{"formula": "loss of H⁺ from [Ru(C6H4O2)2(H2O)2]⁻ to give [Ru(C6H4O2)2(OH)(H2O)]²⁻ in aqueous solution", "case": "ligand, in any protonation state: catecholate", "xc": "LC-ωPBE-D3(BJ)/SMD//B3LYP-D4 with no outer waters and a literature proton hydration energy", "remark": "the same calculation in ωB97M-V/SMD missed its lab check; the method's mean absolute error on like measurements is 4.1 log units", "pKa (25 °C)": 12.5}
{"formula": "aqueous-phase deprotonation step [Y(C6H5O7)(H2O)5] → [Y(C6H4O7)(H2O)5]⁻ + H⁺", "case": "ligand, in any protonation state: citrate", "xc": "PBE0-D3(BJ)/SMD//B3LYP-D4 with 12 explicit outer waters", "remark": "the same calculation in ωB97M-V/SMD missed its lab check; the method's mean absolute error on like measurements is 2.2 log units", "pKa (25 °C)": 8.8}
{"formula": "deprotonation of [Sr(C3H2O4)(H2O)7] in water to give [Sr(C3H2O4)(OH)(H2O)5]⁻, H2O and H⁺", "case": "ligand, in any protonation state: malonate", "xc": "PBE0-D3(BJ)/SMD//B3LYP-D4 with 12 explicit outer waters", "remark": "the same calculation in ωB97M-V/SMD missed its lab check; the method's mean absolute error on like measurements is 2.2 log units", "pKa (25 °C)": 13.0}
{"formula": "deprotonation of [Sn(C6H4O2)(H2O)2] in water to give [Sn(C6H4O2)(OH)]⁻, H2O and H⁺", "case": "ligand, in any protonation state: catecholate", "xc": "r2SCAN-D4/SMD//B3LYP-D4 with 12 explicit outer waters", "remark": "the same calculation in ωB97M-V/SMD missed its lab check; the method's mean absolute error on like measurements is 2.6 log units", "pKa (25 °C)": 4.6}
{"formula": "the aqueous equilibrium [Sc(SO4)(H2O)5]⁺ + H2O ⇌ [Sc(SO4)(OH)(H2O)5] + H⁺", "case": "ligand, in any protonation state: sulfate", "xc": "r2SCAN-D4/SMD//B3LYP-D4 with no outer waters and a literature proton hydration energy", "remark": "the same calculation in ωB97M-V/SMD missed its lab check; the method's mean absolute error on like measurements is 4.0 log units", "pKa (25 °C)": 6.1}
{"formula": "the aqueous equilibrium [Ge(C3H2O4)2(H2O)2] ⇌ [Ge(C3H2O4)2(OH)(H2O)]⁻ + H⁺", "case": "ligand, in any protonation state: malonate", "xc": "r2SCAN-D4/SMD//B3LYP-D4 with 12 explicit outer waters", "remark": "the same calculation in ωB97M-V/SMD missed its lab check; the method's mean absolute error on like measurements is 2.6 log units", "pKa (25 °C)": -0.6}
{"formula": "aqueous-phase deprotonation step [Sr(C2O4)(H2O)6] → [Sr(C2O4)(OH)(H2O)5]⁻ + H⁺", "case": "ligand, in any protonation state: oxalate", "xc": "ωB97M-V/SMD//B3LYP-D4 with no outer waters and a literature proton hydration energy", "remark": "this method missed its lab check; the method's mean absolute error on like measurements is 4.1 log units", "pKa (25 °C)": 15.8, "standard Gibbs free energy of reaction at 25 °C [kJ mol⁻¹]": 90.4}
{"formula": "aqueous-phase deprotonation step [As(H3SiO4)(OH)2] → [As(H2SiO4)(OH)2]⁻ + H⁺", "case": "ligand, in any protonation state: silicate", "xc": "ωB97M-V/SMD//B3LYP-D4 with 12 explicit outer waters plus a DLPNO-CCSD(T) correction found without them", "remark": "the same calculation in ωB97M-V/SMD missed its lab check; the method's mean absolute error on like measurements is 1.9 log units", "pKa (25 °C)": 9.8}
{"formula": "loss of H⁺ and 2 H2O from [Ag(NO3)(H2O)3] to form [Ag(NO3)(OH)]⁻ in water", "case": "ligand, in any protonation state: nitrate", "xc": "DLPNO-CCSD(T)/CBS//B3LYP-D4 plus ωB97M-V/SMD solvation with no outer waters and a literature proton hydration energy", "remark": "the same calculation in ωB97M-V/SMD missed its lab check; the method's mean absolute error on like measurements is 4.4 log units", "pKa (25 °C)": 8.9}
{"formula": "aqueous protolytic equilibrium [Bi(C2H5NO2)(OH)(H2O)3]²⁺ ⇄ [Bi(C2H4NO2)(OH)(H2O)3]⁺ + H⁺", "case": "ligand, in any protonation state: glycinate", "xc": "r2SCAN-D4/SMD//B3LYP-D4 with no outer waters and a literature proton hydration energy", "remark": "the same calculation in ωB97M-V/SMD missed its lab check; the method's mean absolute error on like measurements is 4.0 log units", "pKa (25 °C)": 1.4}
{"formula": "the aqueous equilibrium [Mn(H3SiO4)(H2O)5]⁺ ⇌ [Mn(H3SiO4)(OH)(H2O)4] + H⁺", "case": "ligand, in any protonation state: silicate", "xc": "LC-ωPBE-D3(BJ)/SMD//B3LYP-D4 with no outer waters and a literature proton hydration energy", "remark": "the same calculation in ωB97M-V/SMD missed its lab check; the method's mean absolute error on like measurements is 4.1 log units", "pKa (25 °C)": 12.3}
{"formula": "aqueous-phase deprotonation step [Pt(C2O4)(H2O)2] → [Pt(C2O4)(OH)(H2O)]⁻ + H⁺", "case": "ligand, in any protonation state: oxalate", "xc": "r2SCAN-D4/SMD//B3LYP-D4 with 12 explicit outer waters", "remark": "the same calculation in ωB97M-V/SMD missed its lab check; the method's mean absolute error on like measurements is 2.6 log units", "pKa (25 °C)": 3.0}
{"formula": "dissociation of [Mg(C2H4NO2)(H2O)4]⁺ into [Mg(C2H4NO2)(OH)(H2O)3] and H⁺ in aqueous solution", "case": "ligand, in any protonation state: glycinate", "xc": "r2SCAN-D4/SMD//B3LYP-D4 with 12 explicit outer waters", "remark": "the same calculation in ωB97M-V/SMD missed its lab check; the method's mean absolute error on like measurements is 2.6 log units", "pKa (25 °C)": 8.4}
{"formula": "loss of H⁺ and 3 H2O from [Ba(C6H6O7)(H2O)8] to form [Ba(C6H5O7)(H2O)5]⁻ in water", "case": "ligand, in any protonation state: citrate", "xc": "r2SCAN-D4/SMD//B3LYP-D4 with 12 explicit outer waters", "remark": "the same calculation in ωB97M-V/SMD missed its lab check; the method's mean absolute error on like measurements is 2.6 log units", "pKa (25 °C)": 3.1}
{"formula": "loss of H⁺ and 2 H2O from [Hg(C5H7O2)(H2O)3]⁺ in water to give [Hg(C5H7O2)(OH)]", "case": "ligand, in any protonation state: acetylacetonate", "xc": "r2SCAN-D4/SMD//B3LYP-D4 with no outer waters and a literature proton hydration energy", "remark": "the same calculation in ωB97M-V/SMD missed its lab check; the method's mean absolute error on like measurements is 4.0 log units", "pKa (25 °C)": -1.5}
{"formula": "aqueous-phase deprotonation step [Zr(C4H3O6)(OH)(H2O)3] → [Zr(C4H3O6)(OH)2(H2O)2]⁻ + H⁺", "case": "ligand, in any protonation state: L-tartrate", "xc": "PBE0-D3(BJ)/SMD//B3LYP-D4 with no outer waters and a literature proton hydration energy", "remark": "the same calculation in ωB97M-V/SMD missed its lab check; the method's mean absolute error on like measurements is 4.1 log units", "pKa (25 °C)": 7.7}